Simulation summary

When Ca on Al's site next to Cl on O's site in α-Al2O3 (R-3c) (charge +1, spin 1/2, about C1 symmetry, nucleus: O with 4 Al at 1.87 to 2.22 Å and 1 O at 2.09 Å, with the most spin) is calculated with HSE, the isotropic ¹⁷O HFCC is -64.5 MHz, the axial component of the ¹⁷O hyperfine tensor, (A∥ − A<sub>iso</sub>)/2 is -86.0 MHz, the electric quadrupole interaction constant eQV_zz/h of O-17 is -8.72 MHz, the EFG asymmetry parameter η is 0.38, the local spin population from Voronoi analysis is 0.522 electrons and the spin-up minus spin-down s occupation in the atom's PAW sphere is 0.012 electrons. When La<sub>Hf</sub>–Si<sub>Hf</sub> in o-HfO<sub>2</sub> (Pca2<sub>1</sub>, orthorhombic) (charge 0, spin 1/2, about C1 symmetry, nucleus: O with 1 O at 2.09 Å and 3 Hf at 2.14 to 2.23 Å, with the most spin) is calculated with r²SCAN on HSE06 geometries (remark: a lower, rearranged state exists; the electron may be partly the host's own; in a test radical the isotropic part was over 25% off the all-electron value), the isotropic ¹⁷O HFCC is -104 MHz and the axial component of the ¹⁷O hyperfine tensor, (A∥ − A<sub>iso</sub>)/2 is -94.5 MHz. When Sc on Zr's site next to interstitial H in monoclinic ZrO2 (P21/c) (charge +1, spin 1/2, about C1 symmetry, nucleus: O with 1 H at 1.85 Å, 2 Zr at 2.07 to 2.20 Å and 1 Sc at 2.11 Å, 2.68 Å from the atom with the most spin) is calculated with r²SCAN on HSE06 geometries (remark: a lower, rearranged state exists; in a test radical the isotropic part was over 25% off the all-electron value), the isotropic ¹⁷O HFCC is -20.1 MHz and the axial component of the ¹⁷O hyperfine tensor, (A∥ − A<sub>iso</sub>)/2 is -16.8 MHz. When Al<sub>Hf</sub>–Si<sub>Hf</sub> in ordered Hf<sub>0.5</sub>Zr<sub>0.5</sub>O<sub>2</sub> (Pc, monoclinic) (polar orthorhombic phase, Hf and Zr in alternate (001) planes, charge 0, spin 1/2, about C1 symmetry, nucleus: O with 1 Al at 1.83 Å and 1 Zr at 2.15 Å, with the most spin) is calculated with PBEsol on HSE06 geometries (remark: a lower, rearranged state exists), the isotropic ¹⁷O HFCC is -28.5 MHz, the axial component of the ¹⁷O hyperfine tensor, (A∥ − A<sub>iso</sub>)/2 is -89.8 MHz, the electric quadrupole interaction constant eQV_zz/h of O-17 is -9.03 MHz and the local spin population from Voronoi analysis is 0.586 electrons.